Simulation summary

211 MAX phase AlCNb2, (11-20) slab, 4.6 Å slab by DFT (PBEsol) → surface formation energy 2.8 J/m²
Al4CuTi (P4/nmm), (100) slab, 4.0 Å slab by DFT-LDA → workfunction 4.0 eV
LaNaO12Sr2Ti4 (P-42m), neutral Ti antisite on the Sr site (20-fold site), cell size N_atoms = 40 by DFT (PBE) (remark: doubtful: the moment doesn't fit the electron count, so bands are partly filled on this k-mesh) → cell spin magnetic moment 1.554 Bohr magnetons, maximum spin magnetic moment on a single atom 0.367 Bohr magnetons
GeNi2Si (P2_1/m), (010) slab, 6.8 Å slab by r2SCAN meta-GGA (remark: doubtful: it includes the strain energy of another functional's geometry) → surface formation energy 1.8 J/m²
Se3TeW2 (P3m1), Bi replacing Te, 1 out of 4 by DFT (PBE) (remark: doubtful: the moment doesn't fit the electron count, so bands are partly filled on this k-mesh) → cell spin magnetic moment 0.723 Bohr magnetons, maximum spin magnetic moment on a single atom 0.132 Bohr magnetons
Mg3NP (Pnma), (100) slab, 8.9 Å slab by DFT (PBE) → ionization potential 3.4 eV
CoNiPt (P3m1) by DFT (PBEsol) → c13 138.5 GPa, c33 421.9 GPa, c44 93.93 GPa, maximum spin magnetic moment on a single atom 1.819 Bohr magnetons, polycrystalline Poisson's ratio ν (Hill average) 0.298
MoSeTe (Pnma), nanosheet, 2L by rVV10 → conduction band minimum below the vacuum level 4.1 eV
In2AsSb (P3m1) by DFT (PBE) → bulk elastic modulus 41 GPa
As6Re4S3 (R3m), vanadium replacing Re (next to 3 As, 3 Re and 3 S), 1 out of 8 by DFT (PBEsol) → density of states N(E) averaged over approximately EF ± 0.4 eV 0.297 states/eV per atom
hexagonal GaInO3, (10-10) slab, 5.8 Å slab by PBEsol+D3(BJ) → ionization potential 6.4 eV
MoTaW (I4mm), neutral W monovacancy, supercell size: 27 atoms, reference: pure elements by DFT (PBEsol) → ΔEf 4.1 eV
NbSSe (R3m), nanosheet, 4L by DFT-LDA (remark: doubtful) → workfunction 5.9 eV
AlAs2Ga2Sb (Cm), Bi replacing Sb, 1 out of 6 by HSE06@PBE → calculated widest DOS gap near the Fermi level EF 0.971 eV, calculated energy gap between occupied and unoccupied states 0.971 eV
L12 AlCu3 (Pm-3m), (111) slab, 8.5 Å slab by DFT-LDA (remark: doubtful: it includes the strain energy of another functional's geometry) → surface formation energy 1.7 J/m²
BAs (P63/mmc), sheet, 2 layers by rev-vdW-DF2 → ionization potential 5.1 eV